Compound  Method  Remark  Ideal fracture energy referenced to plain, relaxed crystal surfaces [J/m^2]  Energy per unit area to cleave the defect-free crystal along the boundary planes [J/m^2]
Σ9 [1-10] ATGB with (552) and (-1-12) boundary planes in Ir (fcc)  r2SCAN meta-GGA  not checked against measurements  4.48  5.91